First-principles data

V(CO3)2 (space group P-1, no. 2) by r2SCAN+U+rVV10 -> in-plane electron mass 2.0 m_e, density of states effective mass for electrons 4.8 m_e, N_C (300 K) 2.6e+20 per cm³, separation between the lowest conduction band and the next one of the same spin 0.07 eV, effective mass of a hole (m*_h) 3.9 m_e, in-plane m_h* 2.9 m_e
AgGeO3 (space group Pmma) by r2SCAN+rVV10 -> in-plane electron mass 1.2 m_e, density of states effective mass for electrons 4.4 m_e, N_C (300 K) 2.3e+20 per cm³, separation between the lowest conduction band and the next one of the same spin 0.00 eV, effective mass of a hole (m*_h) 4.1 m_e, in-plane m_h* 3.0 m_e
GaSeCl (space group Pnnm, no. 58) by r2SCAN+rVV10 -> in-plane electron mass 0.27 m_e, density of states effective mass for electrons 0.34 m_e, N_C (300 K) 4.9e+18 per cm³, energy offset of the second conduction band from the first 0.37 eV, effective mass of a hole (m*_h) 2.3 m_e, in-plane m_h* 3.6 m_e
CuAmCl6 (space group C2/m, no. 12) by r2SCAN+rVV10 -> in-plane electron mass 1.4 m_e, density of states effective mass for electrons 4.1 m_e, N_C (300 K) 2.1e+20 per cm³, separation between the lowest conduction band and the next one of the same spin 0.00 eV, E_CBM(opposite spin) − E_CBM 2.39 eV, effective mass of a hole (m*_h) 2.6 m_e